| Compound | Space group | System | Theory | Remark | Result |
|---|---|---|---|---|---|
| zincblende ZnS(110) surface with one H2S adsorbed per surface Zn atom and 1/3 of the molecules dissociated to SH + H | - | band of the Si-S stretch of SH bonded to Si and Zn (one mode per cell) at the reacting site after the step S-H* + SiMe3(NMe2) → S-SiMe3* + HNMe2, A_cell = 1.2 nm² | rev-vdW-DF2 | the product may have lower forms | harm. freq. 405 cm⁻¹ |
| cubic Sc2O3 | Ia-3, no. 206 | N_O–F_O pair, charge 0, atom: Sc with 1 N at 2.03 Å, 4 O at 2.03 to 2.21 Å and 1 F at 2.33 Å, 2.0 Å from the defect | r2SCAN ΔSCF | such values missed their lab check, which had only other elements | Sc 2p binding energy shift with respect to the corresponding site in the pristine bulk -0.56 eV; ΔE_B(Sc 2p) relative to the perfect-crystal Sc site average -0.59 eV; initial-state Sc 2p binding-energy shift with respect to the corresponding site in the pristine crystal -0.33 eV; final-state contribution to the Sc 2p core-level shift relative to the same site in the perfect crystal -0.23 eV |
| β-Ga2O3 | C2/m, no. 12 | Fe_Ga–Al_Ga pair, charge +1, spin 2, on the Ga site with 6 O at a mean 2.00 Å and the Ga site with 6 O at a mean 2.00 Å, about C1 symmetry, nucleus: Fe with 6 O at 1.86 to 2.18 Å, part of the defect and with the most spin | r2SCAN on HSE06 geometries | the ground state is unsure | N↑ − N↓ in the atom's Voronoi cell 3.447 electrons |
| clean m-HfO2(-111) | - | surface Hf atom (bonded to 6 O, and to N of the adsorbate; 0.9 Å below the adsorbate-free surface's top heavy atom; one of 2 alike) beside intact adsorbed Sn(NMe2)4, adsorbed at an areal density of 0.76/nm² | r2SCAN ΔSCF on r2SCAN+rVV10 geometries | its lab check passed, but had no case like this; less sure for a transition metal in a compound | Hf 4f7/2 BE shift from the substrate signal -0.22 eV; initial-state contribution to the Hf 4f7/2 core-level shift relative to the substrate peak -0.23 eV; final-state (screening) contribution to the Hf 4f7/2 binding energy shift from the substrate line 0.01 eV |
| gas-phase reaction SiBrI3 + HI → SiI4 + HBr | - | - | transition-state theory with Eckart tunneling on ωB97M-V//ωB97X-D3(BJ) | this method missed its lab check on rates | log10 rate constant (cm3 molecule-1 s-1, 100 °C, high-P limit) -38.9; log10 rate constant (cm3 molecule-1 s-1, 200 °C, high-P limit) -33.5; log10 rate constant (cm3 molecule-1 s-1, 300 °C, high-P limit) -29.9; log10 rate constant (cm3 molecule-1 s-1, 400 °C, high-P limit) -27.4 |
| elementary step CH2CHCCH* + * → CHCHCCH* + H* on NiAl(100) with Al termination | - | - | RPBE//rev-vdW-DF2 | not checked against measurements | reaction energy for separately adsorbed reactants and products 0.08 eV |
| interstitial O near the interface of amorphous HfO2 on monolayer WSe2 | - | 0.1 Å into the monolayer WSe2 from interface 1, bonded to 1 Hf + 1 Se at charge 0, bonded to 3 Hf at charge -2 | TASK | one site in one model; one charge is only metastable; includes a wider rearrangement of the stack; the defect moves or rebonds away from this site; not converged with the cell's size; its depth differs with its charge; the same calculation in HSE06 missed its lab check | trap energy above the valence band of 1L WSe2, 0/-2 transition -0.18 eV; trap energy above the valence band of 1L WSe2, -1/-2 transition -1.14 eV |
| TiN/o-ZrO2/TiN stack in short circuit ((001)-oriented Pca2_1 film, Ti-terminated (111) electrodes) | - | 8 cation planes thick, rock-salt TiN strained to fit the film, abrupt single-domain model, polarization counted from cubic fluorite, with 1/2 O removed and 1/2 N added for each outermost cation at its top interface, polarized toward the top interface | PBEsol on r2SCAN+rVV10 geometries | not checked against measurements; includes any change in the interface's reconstruction | energy change from the stoichiometric interface (relative to O2 and N2 at 0 K, uncorrected) 1.64 eV per O replaced |